Calculated properties

epsilon-InSe in P6̄m2, atomically thin sheet, number of layers: 1 by HSE06@PBE => ionization potential (IP) 6.45 eV
ordered Cd₀.₄Hg₀.₂Zn₀.₄S in R3m, (112̄0) surface plane, thickness t = 8.1 Å by DFT-PBE => E_surf 0.26 J/m2